[HSE06 on r2SCAN geometries] low-density non-crystalline InGaZnO4 (mass density 4.75 g/cm³), O atom (bonded to 2 Ga and 1 Zn; 2.93 Å from the defect) at interstitial H (charge -1; as H on metal; nearest metals Ga at 1.6 Å, In at 2.3 Å, Zn at 2.7 Å, Ga at 3.0 Å and Ga at 3.0 Å) (remark: such values missed their lab check; a learned potential made the glass; usually not the lowest form at this charge; includes a lasting rearrangement of the glass): oxygen-17 quadrupolar coupling C_Q = -5.79 MHz